DFT results

C18H36F6N4NiO6S4 in P-1, triclinic
functional: r²SCAN+rVV10
mean Bader charge (N): -1.06 e
mean Bader charge (H): 0.08 e
mean Bader charge (Ni): 0.87 e
mean Bader charge (C): 0.33 e
mean Bader charge (O): -1.40 e
mean Bader charge (S): 1.76 e

CsGdSeS in P63mc
functional: r²SCAN+rVV10
mean Bader charge (Cs): 0.77 e
mean Bader charge (Gd): 1.91 e
mean Bader charge (Se): -1.31 e
mean Bader charge (S): -1.37 e

InAg5 in C2/m, monoclinic
functional: DFT-r2SCAN
mean Bader charge (Ag): -0.09 e
mean Bader charge (In): 0.44 e

Ir2MnHf in Pmmm, orthorhombic
functional: DFT-r2SCAN
mean Bader charge (Hf): 1.80 e
mean Bader charge (Mn): 0.89 e
mean Bader charge (Ir): -1.35 e

Fe2O5P in C2/c, monoclinic
functional: r²SCAN+U
mean Bader charge (Fe): 1.77 e
mean Bader charge (P): 3.91 e
mean Bader charge (O): -1.49 e

VAl2Br8 in C2/c, monoclinic
functional: r²SCAN+U+rVV10
mean Bader charge (Al): 2.36 e
mean Bader charge (V): 1.35 e
mean Bader charge (Br): -0.76 e

In2Au5Pd in Pbam, orthorhombic
functional: DFT-r2SCAN
mean Bader charge (Pd): -0.20 e
mean Bader charge (Au): -0.32 e
mean Bader charge (In): 0.90 e

TaBa3N3Cl2 in P63cm, hexagonal
functional: DFT-r2SCAN
mean Bader charge (Ba): 1.49 e
mean Bader charge (Ta): 2.34 e
mean Bader charge (N): -1.72 e
mean Bader charge (Cl): -0.83 e